Calculated properties

According to r²SCAN+rVV10, ThH2Cl2 [R-3m] has a ΔE(VB1–VB2) of 1.29 eV.
At the r²SCAN+rVV10 level, Tl3HoSb2Se6 [C2/m] shows a ΔE(VB1–VB2) of 0.38 eV.
At the r²SCAN+rVV10 level, C9H13ClNO2P [P-1] shows a ΔE(VB1–VB2) of 0.10 eV.
According to DFT (r2SCAN), RbGaH3 [Imm2] has a ΔE(VB1–VB2) of 1.00 eV.
According to r²SCAN+rVV10, C10H16Li4N2O10 [P-1] has a ΔE(VB1–VB2) of 0.01 eV.
According to DFT (r2SCAN), Y3AsO6 [Cmc2_1] has a ΔE(VB1–VB2) of 0.00 eV.
At the r²SCAN+rVV10 level, Na3HoBr6 [R3] shows a ΔE(VB1–VB2) of 0.00 eV.
According to DFT (r2SCAN), CsCO2F [P2_1/m] has a ΔE(VB1–VB2) of 0.00 eV.